Simulation summary

We ran r2SCAN meta-GGA on Ti2CrCoPt2Al2 (Pmmm) (-0.75% uniaxial strain along [100]) (remark: doubtful) and found that its density of electronic states g(E) within roughly 0.2 eV on either side of the Fermi level is 0.326 states/eV per atom, its spin polarisation in the vicinity of the Fermi level is 93.47 % and its highest spin moment of any atom is 1.498 μ_B.
When TaCo2 (I4/mmm) is calculated with PBEsol+SOC, the density of electronic states g(E) within roughly 0.2 eV on either side of the Fermi level is 1.790 states/eV per atom, the highest spin moment of any atom is 1.062 μ_B and the maximum absolute m_orb over all atomic sites is 0.087 μ_B.
When MnFe2Co2 (Fmm2) (+2.25% shear strain between [010] and [001]) is calculated with DFT (PBEsol), the density of electronic states g(E) within roughly 0.2 eV on either side of the Fermi level is 1.254 states/eV per atom, the spin polarisation in the vicinity of the Fermi level is -4.91 %, the highest spin moment of any atom is 2.574 μ_B, the strain-induced change in total energy is 0.896 meV/atom and the σ_shear is 1.145 GPa.
When RhAu8 (I4/mmm) is calculated with SOGGA, the density of electronic states g(E) within roughly 0.2 eV on either side of the Fermi level is 0.504 states/eV per atom.
When Ag2CoSiTe4 (I-42m) is calculated with vdW-DF-cx, the density of electronic states g(E) within roughly 0.2 eV on either side of the Fermi level is 0.573 states/eV per atom, the spin polarisation in the vicinity of the Fermi level is -59.23 % and the highest spin moment of any atom is 2.138 μ_B.
We ran DFT-LDA on BaZn2Si (P63/mmc) and found that its density of electronic states g(E) within roughly 0.2 eV on either side of the Fermi level is 0.604 states/eV per atom.
When YNi2Zn (Pmma) (+3.6% shear strain between [100] and [001]) is calculated with r2SCAN meta-GGA, the density of electronic states g(E) within roughly 0.2 eV on either side of the Fermi level is 0.670 states/eV per atom, the strain-induced change in total energy is 1.231 meV/atom and the σ_shear is 0.815 GPa.
When Mg4IrPtAl2 (P-6m2) (+2% biaxial strain in the (0001) plane, other dimensions held) is calculated with HSE06 hybrid DFT, the density of electronic states g(E) within roughly 0.2 eV on either side of the Fermi level is 0.361 states/eV per atom and the mean in-plane stress σ_∥ (positive = tensile) is 5.109 GPa.
We ran r2SCAN meta-GGA on Y3Co (Cmcm) and found that its density of electronic states g(E) within roughly 0.2 eV on either side of the Fermi level is 1.280 states/eV per atom.
When KSc2Br6 (P-31m) is calculated with optPBE-vdW, the density of electronic states g(E) within roughly 0.2 eV on either side of the Fermi level is 1.179 states/eV per atom.
We ran HSE06 hybrid DFT on Ga4NSb3 (P3m1) and found that its density of electronic states g(E) within roughly 0.2 eV on either side of the Fermi level is 0.114 states/eV per atom.
We ran HSE06 hybrid DFT on SrP (P63/mmc) (started as NiAs type) and found that its density of electronic states g(E) within roughly 0.2 eV on either side of the Fermi level is 0.781 states/eV per atom.
When Mg3HgAu2 (P4/mmm) (on the lattice of Mg3IrAu2) is calculated with MN15-L, the density of electronic states g(E) within roughly 0.2 eV on either side of the Fermi level is 0.248 states/eV per atom.
When MnCo2Zn3 (Cmmm) (-0.5% biaxial strain in the (001) plane) is calculated with r2SCAN meta-GGA, the density of electronic states g(E) within roughly 0.2 eV on either side of the Fermi level is 0.482 states/eV per atom, the spin polarisation in the vicinity of the Fermi level is -49.41 % and the highest spin moment of any atom is 3.450 μ_B.
We ran WC on Sc3TaSn2 (P-3m1) and found that its density of electronic states g(E) within roughly 0.2 eV on either side of the Fermi level is 1.000 states/eV per atom.
When V2Al (I4/mmm) (on the lattice of Nb2Al) is calculated with OFR2, the density of electronic states g(E) within roughly 0.2 eV on either side of the Fermi level is 1.144 states/eV per atom and the mean Fermi velocity ⟨v_F⟩ is 2.274 10⁵ m/s.